- ordered Ge0.25Sn0.625Si0.125 [Cmm2], +3% (001) biaxial strain: GFN1-xTB (tight binding) (remark: doubtful: it relaxed to a cell whose proportions differ from the given one's by over 8%) atomic volume 30.7 A^3/atom
- SrScPt2Zn [I-4m2]: r²SCAN atomic volume 21.2 A^3/atom